F5 Ga1 In2 (C2/c), point defect Mg_{Ga}, in the growth that favours it most
functional: r²SCAN+rVV10 with HSE06 band edges
remark: further charges may be stable
formation energy with Fermi level at valence band top (charge 0): 1.00 eV

YbPo (Fm-3m), electrons
functional: HSE06+SOC
Seebeck coefficient at 900 K (doping 1e+18 per cm³): -162 μV/K